Simulation summary

Calculations on thermal ALD of Ni2Al3 on Al-terminated Ni2Al3(10-11) from Ni(CH2CHCH2)Cp, then AlH3(N(CH3)3) (doses: 10 Pa for 2 s then 100 Pa for 10 s, with 5 s purges) with a mean-field microkinetic model on RPBE//rev-vdW-DF2 (worse than guessing on published processes) (remark: this model missed its lab check; growth from the precursor alone may be false; the model has no sink for the precursor's carbon, so any that stays limits growth; some by-products' volatility is assumed; the cycles deposit an excess of the co-reactant's metal; the co-reactant alone keeps depositing its own metal) yield a net Al loading per cycle at T = 400 °C of 1e+07 atoms/nm² and a net Ni loading per cycle at T = 400 °C of 0.057 atoms/nm².
Calculations on thermal ALD of CoAl on Al/Co-terminated CoAl(110) from Co(EtCp)2, then Al(CH3)2Cl, then H2 (doses: 10 Pa for 2 s then 100 Pa for 10 s then 100 Pa for 10 s, with 5 s purges) with a mean-field microkinetic model on rev-vdW-DF2 (worse than guessing on published processes) (remark: this model missed its lab check; the model has no sink for the precursor's carbon, so any that stays limits growth; no growth of CoAl; that may be false, as this functional puts deposition too far uphill) yield a net Al loading per cycle at T = 100 °C of 0.00 atoms/nm² and a net Co loading per cycle at T = 100 °C of 0.00 atoms/nm².
Calculations on thermal ALD of ZrAl3 on Al-terminated D023-ZrAl3(110) from ZrI4, then Al(CH3CH(CH2)CH3)3 (doses: 10 Pa for 2 s then 100 Pa for 10 s, with 5 s purges) with a mean-field microkinetic model on r2SCAN+rVV10//rev-vdW-DF2 (worse than guessing on published processes) (remark: this model missed its lab check; the cycles deposit an excess of the co-reactant's metal, off the film's composition; the co-reactant alone keeps depositing its own metal) yield a net Al loading per cycle at T = 200 °C of 21000 atoms/nm² and a net Zr loading per cycle at T = 200 °C of 3.4 atoms/nm².
With a mean-field microkinetic model on r2SCAN+rVV10//rev-vdW-DF2 (worse than guessing on published processes), we obtain for thermal ALD of CuAl on Al/Cu-terminated η2-CuAl(001) (axes b < c < a) from Cu(dmap)2, then AlH(CH3)2 (doses: 10 Pa for 2 s then 100 Pa for 10 s, with 5 s purges, dmap: 1-dimethylamino-2-propoxide) (remark: this model missed its lab check; growth from the precursor alone may be false; the precursor already loosens a ligand as it lands; the model has no sink for the precursor's carbon, so any that stays limits growth; saturation is unsure, as dense layers rebuild the surface; unlimited, CVD-like growth from an endless supply of gas, off the film's composition, with solid Al2O3 favoured; the co-reactant alone keeps depositing its own metal) a net Al loading per cycle at T = 300 °C of 36000 atoms/nm² and a net Cu loading per cycle at T = 300 °C of 7.0 atoms/nm².